Computed values

Compound  Space group  Case  Method  Calculated min. direct gap [eV]  experiment
WSe2 (tungsten diselenide)  -  sheet  PBE0@PBE  3.020  -
Tl3BiF6  No. 225  at 2 GPa  PBE0  4.102  -
CaH12O6Br2  No. 150  +0.5% uniaxial strain along [0001]  HSE06@PBE  5.499  -
cubic CsO4Cl  -  -1% uniaxial strain along [110]  HSE06@PBE  7.213  -
zinc-blende AlAs  F-43m  +4.5% shear strain between [110] and [001]  GW (G0W0 from PBE)  2.444  unstrained AlAs (zincblende, F-43m): smallest direct gap = 3.03 eV (300 K, excitonic gap, high impurity content, photoluminescence)
ordered Hf0.5Zr0.5SiO4  No. 82  -  PW91  4.476  -
rhombohedral perovskite BiAlO3  -  -  DFT-r2SCAN  3.495  -
BaNi2V2O8 (barium nickel vanadate)  No. 148  -  DFT-PBEsol  0.983  -
ordered Ge0.5Si0.5O2  No. 82  -  PBE0  7.530  -
SnPBr  No. 156  at 0.5 GPa  HSE06@PBE  1.760  -
ZnO (zinc oxide)  No. 186  -  DFT-PBE  0.646  ZnO (wurtzite, P63mc): band gap = 3.4 eV (300 K)
Li2HfO3 (lithium hafnate)  No. 12  +3% biaxial strain in the (001) plane  HSE06@PBE  6.535  -